Calculated properties

compound  symmetry  case  method  remark  result
perovskite BaZrO$_{3}$ with 1 Bi and 1 Li both substituting for Ba per 8 formula units  -  lowest-energy configuration in the search, zero-stress geometry, symmetry P4mm  r²SCAN+rVV10  not checked against measurements  O-projected weight of the valence band edge 0.99; Zr character of the CBM 0.86; O character of the CBM 0.08; Ba character of the CBM 0.05
polar orthorhombic (Pca21) Hf$_{0.5}$Zr$_{0.5}$O$_{2}$ with Sc on 9.38% of the cation sites and V on 9.38% of the cation sites  -  fully relaxed (zero stress), one Hf$_{13}$Zr$_{13}$Sc$_{3}$V$_{3}$O$_{64}$ SQS realization, single ferroelectric domain, Voigt axes 1 ∥ long lattice vector and 3 ∥ P counted from fluorite  DFT-LDA  not checked against measurements; functionals disagree widely  thin-film piezoelectric coefficient d33,f along c, substrate-clamped -4.73 pm/V
low-cristobalite SiO$_{2}$(101) (single-silanol coverage: 4.9 nm⁻²)  -  band of the symmetric C-H stretch of CH3 bonded to Si (3 modes per cell) at the reacting site before the step O-SiMe3* + GaMe3 → O-GaMe2* + SiMe4 (earlier: SiMe3(NMe2) binds at O-H and loses NMe2 as HNMe2), cell area 1.6 nm²  r²SCAN+rVV10  -  average interatomic distance in the bonds that stretch 1.095 angstrom; axial component of the bond's Cartesian interatomic force constant 30.0 eV/Å²
interstitial H in amorphous In-Ga-Sn-Zn oxide (In:Ga:Sn:Zn = 2:1:1:2)  -  charge -1, as a hydroxyl whose O is bonded to Zn at 1.91 Å, Zn at 1.92 Å, with the next O 1.66 Å from H  r2SCAN meta-GGA  a learned potential made the glass; this method's wavenumbers just missed their lab check  harmonic vibrational frequency of the O-H stretch 3166 cm⁻¹; O-H bond length 0.991 angstrom; net atomic charge of H from Bader analysis 0.61 e
α-Al2O3  R-3c  interstitial F, charge +1, no free-carrier scattering, 1e20 defects/cm³  r²SCAN + T-matrix and Boltzmann transport  this method missed its lab check on dopants that give free carriers; the defect's scattering is probably a little low  mean phonon-defect scattering rate at 2 THz (force-constant perturbation only) 2.3 ns⁻¹; mean phonon-defect scattering rate at 3 THz (force-constant perturbation only) 18 ns⁻¹; mean phonon-defect scattering rate at 4 THz (force-constant perturbation only) 150 ns⁻¹; mean phonon-defect scattering rate at 6 THz (force-constant perturbation only) 130 ns⁻¹; mean phonon-defect scattering rate at 8 THz (force-constant perturbation only) 120 ns⁻¹; mean phonon-defect scattering rate at 12 THz (force-constant perturbation only) 140 ns⁻¹
amorphous Ga-Zn oxide (Ga:Zn = 5:1)  -  Ga atom (bonded to 5 O; 3.68 Å from the defect) at an O vacancy holding one H (charge +1; as H on metal; the missing O was bonded to 3 Ga and 1 Zn; nearest metals Ga at 1.7 Å, Ga at 2.1 Å, Ga at 2.3 Å, Zn at 2.8 Å and Ga at 3.5 Å)  HSE06 on r²SCAN geometries  such values missed their lab check; a learned potential made the glass  nuclear quadrupole coupling constant C_Q of ⁷¹Ga 14.3 MHz
Si$_{46}$N$_{32}$C$_{26}$H$_{28}$ model of a-SiCN:H at 21 at% H  -  one CH4 molecule, at one cell's bottleneck, in a ring of 9 Si, 4 C and 5 N atoms, centred 1.18 Å from the nearest atom of the undisturbed glass, closest contact H to H 1.65 Å, at the transition state  r²SCAN+rVV10  the glass is a bond-switching model; for the intact gas, which may also react with the glass  13th highest harmonic frequency of the guest (host atoms fixed) 410 cm⁻¹; 14th highest harmonic frequency of the guest (host atoms fixed) 320 cm⁻¹
gaseous PdMe2(PMe3)  -  name: dimethyl(trimethylphosphine)palladium  binary-encounter-Bethe (BEB) theory on G0W0 levels//ωB97X-D3(BJ)  not checked against measurements  total cross section for ionization by electron impact at 8 eV 0.0937 Å²; total cross section for ionization by electron impact at 10 eV 1.18 Å²; total cross section for ionization by electron impact at 12 eV 2.67 Å²; total cross section for ionization by electron impact at 15 eV 6.03 Å²; total cross section for ionization by electron impact at 20 eV 12.4 Å²; total cross section for ionization by electron impact at 30 eV 21.1 Å²
short-circuited HfN(111)/Al$_{0.75}$Y$_{0.25}$N(0001)/HfN(111) capacitor with a wurtzite film and Hf-terminated electrodes  -  8 cation layers thick, ordered alloy with zigzag minority-cation chains, rocksalt HfN strained to match the film, abrupt interfaces, single domain, layers numbered from the interface the polarization points away from  r²SCAN+rVV10  not checked against measurements  out-of-plane polar cation–anion displacement in cation layer 1 0.57 angstrom; out-of-plane polar cation–anion displacement in cation layer 2 0.59 angstrom; out-of-plane polar cation–anion displacement in cation layer 3 0.58 angstrom; out-of-plane polar cation–anion displacement in cation layer 4 0.58 angstrom; out-of-plane polar cation–anion displacement in cation layer 5 0.58 angstrom; out-of-plane polar cation–anion displacement in cation layer 6 0.58 angstrom
O vacancy with 2 added H atoms near the monoclinic HfO$_{2}$(001)/amorphous SiO$_{2}$ interface  -  d = 2.5 Å from interface 1 into m-HfO$_{2}$  r2SCAN meta-GGA  one site in one model; a metastable level in HSE06; the same calculation in HSE06 missed its lab check  +2/+1 transition energy with respect to the valence-band top of monoclinic HfO$_{2}$ 3.63 eV; +1/0 transition energy with respect to the valence-band top of monoclinic HfO$_{2}$ 2.03 eV; 0/-1 transition energy with respect to the valence-band top of monoclinic HfO$_{2}$ 4.45 eV; -1/-2 transition energy with respect to the valence-band top of monoclinic HfO$_{2}$ 4.39 eV
4H-SiC  P63mc  C on Si's site next to a vacancy of Si, in its lowest form at each charge  r2SCAN meta-GGA  the spin is unsure; not checked against measurements  relaxation volume ΔV$_{rel}$ of the -2 charge state, Fermi energy at the valence band edge -6.0 Å^3; relaxation volume ΔV$_{rel}$ of the -2 charge state, Fermi energy at the conduction band edge -6.8 Å^3; change in formation energy per unit tensile biaxial strain in the (001) plane for charge state -2 with the Fermi level at the valence band maximum 269 meV/%; lowest slope of formation energy vs. tensile strain among defect orientations, uniaxial stress along [100], charge -2, Fermi level at the valence band maximum 103 meV/%; strain coefficient of the formation energy (tension positive) for uniaxial loading along [100] with free lateral relaxation, most positive over orientations, charge -2, Fermi level at E$_{V}$ 116 meV/%
Ge(100)-(2×1), with one SH and one H on each dimer, and every SH on the same side of the row  -  band of the torsion of CH3 bonded to N (mixed with the skeletal bend at Hf bonded to three N and S; 2 modes per cell) at the reacting site after the step S-H* + Hf(NMe2)4 → S-Hf(NMe2)3* + HNMe2, 1.3 nm² cell  r²SCAN+rVV10  the product may have lower forms  intensity-weighted band center in the harmonic approximation 310 cm⁻¹; harmonic frequency of the deuterated isotopologue (D replacing H) 271 cm⁻¹